Calculated properties

| Crystal | Symmetry | Case | Theory | Result |
|---|---|---|---|---|
| titania | P3121 | under biaxial strain of +2.4% in the (0001) plane | DFT (PBEsol) | E_strained − E_unstrained 4.620 meV atom⁻¹; half-trace of the in-plane stress tensor (compression negative) 1.673 GPa |
| ordered Hf0.25Zr0.75O2 | P1 | uniaxial strain ε = +1.5% along [001] | MACE-MPA-0+D3(BJ) (machine-learned potential) | E_strained − E_unstrained 1.556 meV atom⁻¹; applied uniaxial stress (σ > 0 for tension) 2.940 GPa |
| 2H-tungsten diselenide | - | uniaxial strain ε = -1.5% along [0001] | GFN1-xTB (tight binding) | E_strained − E_unstrained 1.083 meV atom⁻¹; applied uniaxial stress (σ > 0 for tension) -1.268 GPa |
| K3CO3F | R-3c | under biaxial strain of -1% in the (10-10) plane | MACE-MPA-0 (machine-learned potential) | E_strained − E_unstrained 0.475 meV atom⁻¹; half-trace of the in-plane stress tensor (compression negative) -0.458 GPa |